Calculated properties

CaFeIr (space group Imma) by r²SCAN+SOC -> magnetocrystalline anisotropy constant 1.22 MJ/m³, magnetic anisotropy energy (MAE) 0.40 meV per magnetic atom
Ga2ZnIr2NiHf3 (space group Amm2) by r²SCAN -> EFG tensor eigenvalue V_zz for Ir 35.4 ×10²¹ V/m², (V_xx − V_yy)/V_zz at the Ir site 0.08
CuPt6Rh2 (space group C2/m) by r²SCAN+SOC -> local orbital moment on Rh with [0.04 0 1] as the spin quantisation axis 0.036 Bohr magnetons, local orbital moment on Cu with [0.04 0 1] as the spin quantisation axis 0.000 Bohr magnetons, local orbital moment on Rh with [1 0 0.29] as the spin quantisation axis 0.029 Bohr magnetons, local orbital moment on Cu with [1 0 0.29] as the spin quantisation axis -0.002 Bohr magnetons
SnIrS3 (space group P21/m), 193Ir Mössbauer spectrum by r²SCAN+rVV10 -> Ir Mössbauer ΔE_Q 1.55 mm/s, EFG tensor eigenvalue V_zz for Ir 9.94 ×10²¹ V/m², (V_xx − V_yy)/V_zz at the Ir site 0.29